Calculated properties

Within AMSET without the carriers' screening of phonons (r²SCAN's bands fitted to HSE06's, with spin-orbit coupling), rhombohedral V2Mg3O8 (R-3m, #166) is found to have an AMSET-calculated electron mobility μe at 900 K of 0.0 cm²/Vs, an AMSET power factor at 900 K and optimal electron doping of 1.2 μW/(cm K²), an n-type Seebeck coefficient S (10¹⁹ cm⁻³, 900 K, AMSET) of -676 μV K⁻¹, a maximum n-type thermoelectric figure of merit at 900 K for an assumed κL of 0.11, an AMSET electron mobility along the second-best axis at 900 K of 0.0 cm²/Vs and a 1/τ_POP (electrons, pure crystal, 900 K) of 868.4 per ps.

Within AMSET without the carriers' screening of phonons (r²SCAN's bands fitted to HSE06's, with spin-orbit coupling), rhombohedral Ba3As2O8 (R-3m, #166) (temperature: 900, bands: hse06, carriers: electrons, doping: 19) is found to have an AMSET-calculated electron mobility μe at 900 K of 4 cm²/Vs, an AMSET electron mobility along the second-best axis at 900 K of 4 cm²/Vs, a ratio of POP to total scattering rate for electrons in the pristine crystal at T = 900 K of 99 %, a 1/τ_POP (electrons, pure crystal, 900 K) of 949.7 per ps, an AMSET carrier mobility at an n-type doping level of 10¹⁹ cm⁻³ and T = 900 K of 4 cm²/Vs and an electrical conductivity σ calculated with AMSET for 10¹⁹ cm⁻³ electron doping at 900 K of 6 S/cm.

tetragonal ordered Cu2Cd0.5Zn0.5O4 (I-4m2, #119) was studied in AMSET without the carriers' screening of phonons (r²SCAN's bands fitted to HSE06's, with spin-orbit coupling), where its AMSET-calculated electron mobility μe at 900 K equals 4 cm²/Vs, its AMSET power factor at 900 K and optimal electron doping equals 16.1 μW/(cm K²), its n-type Seebeck coefficient S (10¹⁹ cm⁻³, 900 K, AMSET) equals -563 μV K⁻¹, its maximum n-type thermoelectric figure of merit at 900 K for an assumed κL equals 0.86, its AMSET electron mobility along the second-best axis at 900 K equals 5 cm²/Vs and its 1/τ_POP (electrons, pure crystal, 900 K) equals 344.2 per ps.

cubic MoSBr (F-43m, #216) (temperature: 900, bands: hse06, carriers: electrons, doping: 19) was studied in AMSET without the carriers' screening of phonons (r²SCAN's bands fitted to HSE06's, with spin-orbit coupling), where its AMSET-calculated electron mobility μe at 900 K equals 21 cm²/Vs, its AMSET electron mobility along the second-best axis at 900 K equals 21 cm²/Vs, its ratio of POP to total scattering rate for electrons in the pristine crystal at T = 900 K equals 82 %, its 1/τ_POP (electrons, pure crystal, 900 K) equals 74.3 per ps, its AMSET carrier mobility at an n-type doping level of 10¹⁹ cm⁻³ and T = 900 K equals 16 cm²/Vs and its electrical conductivity σ calculated with AMSET for 10¹⁹ cm⁻³ electron doping at 900 K equals 26 S/cm.

Within AMSET without the carriers' screening of phonons (r²SCAN's bands fitted to HSE06's, with spin-orbit coupling), orthorhombic ZnSiAsP (I2_12_12_1, #24) is found to have an AMSET-calculated electron mobility μe at 900 K of 85 cm²/Vs, an AMSET power factor at 900 K and optimal electron doping of 46.5 μW/(cm K²), an n-type Seebeck coefficient S (10¹⁹ cm⁻³, 900 K, AMSET) of -415 μV K⁻¹, a maximum n-type thermoelectric figure of merit at 900 K for an assumed κL of 1.81, an AMSET electron mobility along the second-best axis at 900 K of 80 cm²/Vs and a 1/τ_POP (electrons, pure crystal, 900 K) of 41.2 per ps.

orthorhombic UBiBaKO7 (Imma, #74) (temperature: 900, carriers: electrons, doping: 19) was studied in AMSET, without screening, in r²SCAN with spin-orbit coupling, where its AMSET-calculated electron mobility μe at 900 K equals 1 cm²/Vs, its n-type Seebeck coefficient S (10¹⁹ cm⁻³, 900 K, AMSET) equals -573 μV K⁻¹ and its AMSET power factor at 900 K and optimal electron doping equals 2.7 μW/(cm K²).

monoclinic La2CaC6 (P2_1/c, #14) (temperature: 900, bands: hse06, carriers: electrons, doping: 19) was studied in AMSET without the carriers' screening of phonons (r²SCAN's bands fitted to HSE06's, with spin-orbit coupling), where its AMSET-calculated electron mobility μe at 900 K equals 3 cm²/Vs, its AMSET electron mobility along the second-best axis at 900 K equals 3 cm²/Vs, its ratio of POP to total scattering rate for electrons in the pristine crystal at T = 900 K equals 96 %, its 1/τ_POP (electrons, pure crystal, 900 K) equals 514.3 per ps, its AMSET carrier mobility at an n-type doping level of 10¹⁹ cm⁻³ and T = 900 K equals 3 cm²/Vs and its electrical conductivity σ calculated with AMSET for 10¹⁹ cm⁻³ electron doping at 900 K equals 5 S/cm.

rhombohedral ScTlSe2 (R-3m, #166) (temperature: 900, carriers: electrons, doping: 19) was studied in AMSET, without screening, in r²SCAN with spin-orbit coupling, where its AMSET-calculated electron mobility μe at 900 K equals 2 cm²/Vs, its n-type Seebeck coefficient S (10¹⁹ cm⁻³, 900 K, AMSET) equals -586 μV K⁻¹ and its AMSET power factor at 900 K and optimal electron doping equals 12.4 μW/(cm K²).

Within AMSET without the carriers' screening of phonons (r²SCAN's bands fitted to HSE06's, with spin-orbit coupling), MoO3 (R-3) (temperature: 900, bands: hse06, carriers: electrons, doping: 19) is found to have an AMSET-calculated electron mobility μe at 900 K of 2 cm²/Vs, an AMSET electron mobility along the second-best axis at 900 K of 2 cm²/Vs, a ratio of POP to total scattering rate for electrons in the pristine crystal at T = 900 K of 89 %, a 1/τ_POP (electrons, pure crystal, 900 K) of 435.2 per ps, an AMSET carrier mobility at an n-type doping level of 10¹⁹ cm⁻³ and T = 900 K of 2 cm²/Vs and an electrical conductivity σ calculated with AMSET for 10¹⁹ cm⁻³ electron doping at 900 K of 3 S/cm.

Within AMSET, without screening, in r²SCAN with spin-orbit coupling, rhombohedral InSc3O6 (R3, #146) (temperature: 900, carriers: electrons, doping: 19) is found to have an AMSET-calculated electron mobility μe at 900 K of 3 cm²/Vs, an n-type Seebeck coefficient S (10¹⁹ cm⁻³, 900 K, AMSET) of -420 μV K⁻¹ and an AMSET power factor at 900 K and optimal electron doping of 3.1 μW/(cm K²).

rhombohedral Au3Ag3Ge10P12 (R3m, #160) (temperature: 900, bands: hse06, carriers: electrons, doping: 19) was studied in AMSET without the carriers' screening of phonons (r²SCAN's bands fitted to HSE06's, with spin-orbit coupling), where its AMSET-calculated electron mobility μe at 900 K equals 222 cm²/Vs, its AMSET electron mobility along the second-best axis at 900 K equals 231 cm²/Vs, its ratio of POP to total scattering rate for electrons in the pristine crystal at T = 900 K equals 93 %, its 1/τ_POP (electrons, pure crystal, 900 K) equals 25.5 per ps, its AMSET carrier mobility at an n-type doping level of 10¹⁹ cm⁻³ and T = 900 K equals 169 cm²/Vs and its electrical conductivity σ calculated with AMSET for 10¹⁹ cm⁻³ electron doping at 900 K equals 272 S/cm.

Within AMSET without the carriers' screening of phonons (r²SCAN's bands fitted to HSE06's, with spin-orbit coupling), MgPo (P63/mmc) (temperature: 900, bands: hse06, carriers: electrons, doping: 19) is found to have an AMSET-calculated electron mobility μe at 900 K of 46 cm²/Vs, an AMSET electron mobility along the second-best axis at 900 K of 44 cm²/Vs, a ratio of POP to total scattering rate for electrons in the pristine crystal at T = 900 K of 98 %, a 1/τ_POP (electrons, pure crystal, 900 K) of 169.6 per ps, an AMSET carrier mobility at an n-type doping level of 10¹⁹ cm⁻³ and T = 900 K of 45 cm²/Vs and an electrical conductivity σ calculated with AMSET for 10¹⁹ cm⁻³ electron doping at 900 K of 224 S/cm.